First-principles data

compound, space group, case, functional, remark, result
3C-SiC, F-43m, Sn on Si's site, DD-RSH-CAM, -, "d_min(Sn–C), q = 0 2.08 Å; Sn dopant offset from the lattice site at q = 0 0.00 Å"
MeCpH adsorbed on Ru(0001), -, MeCpH: 1-methylcyclopentadiene, RPBE//rev-vdW-DF2, the same calculation in rev-vdW-DF2 missed its lab check on binding energies, "adsorption Gibbs free energy ΔG_ads(T, p) at T = 200 °C and p = 10 Pa, harmonic approximation 0.71 eV; adsorption Gibbs free energy ΔG_ads(T, p) at T = 300 °C and p = 10 Pa, harmonic approximation 1.00 eV; adsorption Gibbs free energy ΔG_ads(T, p) at T = 400 °C and p = 10 Pa, harmonic approximation 1.28 eV"
perovskite BaTiO3 with 3 Sn for Ti in 8 formula units, -, "one quasi-random cell, stress-free, space group Cm, pseudocubic axes a ≤ b ≤ c", GGA-PBEsol, "not checked against measurements; the cell is polar, so this may be a frozen ferroelectric's response; includes local shifts around the defects", ionic dipole moment per unit volume from formal charges 14.0 μC/cm2
"transition state 2 of the aqueous-phase Hf(OH)3-OHf(OH)3 + H2SO4 reaction (Hf–O scission, cluster model of HfO2)", -, "3 further explicit waters, etchant at 1 mol/L, its parts already together, a path on which the metal first binds the new group; at this point: H transfer", ωB97M-V/SMD//B3LYP-D4, -, Hf-O WBO (bond to leaving group) 0.34; net atomic charge of the hafnium centre from intrinsic atomic orbitals 1.75 e; IAO-derived partial atomic charge on the O being displaced -0.75 e